Compound & Space group & Case & Method & Remark & Result \\
\hline
Ba2Mg2Te3Se & Pm & - & LDA & doubtful & electron effective mass 0.71 m0 \\
orthorhombic SnSi2C3 & Imm2 & - & HSE06 & doubtful: it includes the strain energy of another functional's geometry & E_f 0.1 eV/atom \\
FeAuBi3 & P21/m & - & HSE06 & - & computed E_gap 0.0 eV \\
SrYGa & P4/nmm & - & MACE-MPA-0 (machine-learned potential) & - & average volume per atom 32 Å³/atom \\
Ba2ZrGeO6 & Fm-3m & - & GLLB-SC & - & computed min. direct gap 6.396 eV \\
MnP-type PdSi & Pnma & -3.6% biaxial strain in the (100) plane, other dimensions held & HSE06 & - & average DOS within approximately ±0.2 eV of the Fermi level 0.202 states/eV per atom; E_strained − E_unstrained 52.27 meV/atom; average in-plane stress (tensile positive) -17.46 GPa \\
orthorhombic ordered AlP0.5As0.25Sb0.25 & Pmm2 & at 2 GPa & GFN1-xTB (tight binding) & - & average volume per atom 22 Å³/atom \\
cubic Nb2VMo & F-43m & - & SCAN & - & average DOS within approximately ±0.2 eV of the Fermi level 1.176 states/eV per atom; ⟨vF⟩ 4.955 10⁵ m/s \\